Crystal  Symmetry  Functional  Remark  Highest zone-center phonon frequency [cm-1]
Ca4SbTe2Cl  I4/mmm  PET-MAD-S 1.6 (machine-learned potential)  without LO-TO splitting  190
Cu2TeF6  P-31m  GGA-PBEsol  without LO-TO splitting  348
ordered CdBeS0.5Te1.5  P3m1  GGA-PBEsol  without LO-TO splitting  499
Cr-Rh compound Cr2Rh  Fd-3m  HSE  without LO-TO splitting  293